DFT results

an YAlO3/PbGeO3 heterostructure on a (001) La0.5Y0.5AlO3 substrate was studied in a dielectric-dependent hybrid + spin-orbit coupling, where its valence band offset ΔE_v (positive if lower in PbGeO3) equals -1.573 eV, its calculated bandgap of YAlO3 equals 7.976 eV and its calculated bandgap of PbGeO3 equals 0.929 eV.

Within a dielectric-dependent hybrid + spin-orbit coupling, a SrHf0.5Ti0.5O3/LaScO3 heterostructure on a (001) NdScO3 substrate is found to have a valence band offset ΔE_v (positive if lower in LaScO3) of -0.093 eV, a calculated bandgap of SrHf0.5Ti0.5O3 of 4.666 eV and a calculated bandgap of LaScO3 of 6.184 eV.

a Sr0.5Ca0.5ZrO3/La0.5Y0.5ScO3 heterostructure on a (001) La0.5Y0.5ScO3 substrate was studied in a dielectric-dependent hybrid + spin-orbit coupling, where its valence band offset ΔE_v (positive if lower in La0.5Y0.5ScO3) equals -0.575 eV, its calculated bandgap of Sr0.5Ca0.5ZrO3 equals 5.984 eV and its calculated bandgap of La0.5Y0.5ScO3 equals 6.313 eV.

Within a dielectric-dependent hybrid + spin-orbit coupling, a SrTiO3/Ca0.5Pb0.5Sn0.5Ti0.5O3 heterostructure on a (001) Ca0.5Pb0.5Sn0.5Ti0.5O3 substrate is found to have a valence band offset ΔE_v (positive if lower in Ca0.5Pb0.5Sn0.5Ti0.5O3) of -0.861 eV, a calculated bandgap of SrTiO3 of 3.418 eV and a calculated bandgap of Ca0.5Pb0.5Sn0.5Ti0.5O3 of 3.414 eV.

Within a dielectric-dependent hybrid + spin-orbit coupling, a LaGaO3/KTaO3 heterostructure on a (001) KTaO3 substrate is found to have a valence band offset ΔE_v (positive if lower in KTaO3) of 0.059 eV, a calculated bandgap of LaGaO3 of 5.462 eV and a calculated bandgap of KTaO3 of 3.775 eV.

Within a dielectric-dependent hybrid + spin-orbit coupling, a β-Al0.75In0.5Ga0.75O3/β-AlIn0.25Ga0.75O3 heterostructure on a (−201) β-AlIn0.25Ga0.75O3 substrate (remark: this method failed a lab check: barrier for holes) is found to have a valence band offset ΔE_v (positive if lower in β-AlIn0.25Ga0.75O3) of 0.358 eV.

Within HSE06 + spin-orbit coupling, Al0.375Ga0.625N/Al0.125Ga0.875N on AlN(0001) (remark: this method failed a lab check: barrier for holes) is found to have a valence band offset ΔE_v (positive if lower in Al0.125Ga0.875N) of -0.241 eV.

a β-Al0.75Ga1.25O3/β-Al0.5In0.5GaO3 heterostructure on a (001) β-Ga2O3 substrate was studied in a dielectric-dependent hybrid + spin-orbit coupling (remark: this method failed a lab check: barrier for holes), where its valence band offset ΔE_v (positive if lower in β-Al0.5In0.5GaO3) equals -0.238 eV.